Simulation summary

## Rh6Cu5Sb in No. 65
r2SCAN meta-GGA results
enthalpy of formation: -0.03 eV atom⁻¹

## ordered MgIn4.5Ga0.5 in No. 123
r2SCAN meta-GGA results
enthalpy of formation: -0.03 eV atom⁻¹